DFT results

A La atom occupying a Sr lattice site (8-fold site) in Sr5In3 (No. 69) (1 out of 20) was studied in HSE, where its N(E) within ~0.4 eV of EF equals 0.804 states/eV per atom.
Within r²SCAN, a C atom occupying a N lattice site in KTaN2 (No. 122) (1 out of 16) is found to have a unit cell dimension a of 5.841 Å, a unit-cell edge length c of 8.715 Å, a mean dopant-site bond length (CN = 2) of 2.039 Å and a relative change in volume per atom of 1.270 %.
Within HSE, a La atom occupying a Zr lattice site in AlB2-type zirconium diboride (No. 191) (1 out of 8) is found to have a N(E) within ~0.4 eV of EF of 0.101 states/eV per atom.
Within AM05, neutral antisite Fe on the Ru sublattice in RuFe2Al3 (No. 123) (24-atom simulation cell, with respect to the elemental phases) (remark: doubtful: it includes the strain energy of another functional's geometry) is found to have an energy of formation of 0.9 eV.
Within GFN1-xTB (tight binding), Ti3VMoC5 (No. 8) is found to have a shear modulus (VRH average) of 132.7 GPa, a Hill-averaged Young's modulus of 339.9 GPa, a maximum zone-centre vibrational frequency of the computational cell of 609.2 cm^-1, a polycrystalline Poisson's ratio ν (Hill average) of 0.280, a longitudinal wave speed cL in a polycrystal of 8.377 km/s and a speed of sound (shear waves, polycrystal) of 4.628 km/s.
CuCdHgAlSe4 (No. 82) was studied in DFT-LDA, where its volume per atom equals 24 A^3/atom.
Within vdW-DF2, the neutral Ir vacancy in IrCo5Al2 (No. 38) (32-atom supercell) is found to have a N(E) within ~0.4 eV of EF of 1.340 states/eV per atom, a spin polarization ratio near the Fermi energy of -53.22 %, a total spin magnetic moment of the cell of 26.11 μ_B and a largest local spin magnetic moment μ_spin of 1.429 μ_B.
Hf2CuGe2 (No. 12) was studied in GGA-PBEsol, where its calculated band-gap energy equals 0.0 eV.
Within WC, the (100) surface of In4AlPSb4 (No. 44) (slab thickness = 8.9 Å) is found to have an ionization energy of 4.7 eV.
KNa2Ga3Te6 (No. 12) was studied in OFR2 (remark: doubtful: it includes the strain energy of another functional's geometry), where its ΔE_mix vs. R-3m NaGaTe2 and R-3m KGaTe2 equals 3.730 meV atom⁻¹.
A Cd atom occupying an In lattice site in In2GaP2Sb (No. 119) (1 out of 10) was studied in r²SCAN, where its unit cell dimension a equals 4.163 Å, its unit-cell edge length c equals 18.33 Å, its mean dopant-site bond length (CN = 4) equals 2.663 Å and its relative change in volume per atom equals -0.476 %.
L10 VIr was studied in r²SCAN+SOC, where its N(E) within ~0.4 eV of EF equals 1.044 states/eV per atom.